DFT results

Na2CoHfO4 [#12]; PBEsol; net magnetic moment μ 0.38 μB/atom